MnCuSe2 in No. 156 | PET-OMat-S (machine-learned potential) | E_f: -0.29 eV/atom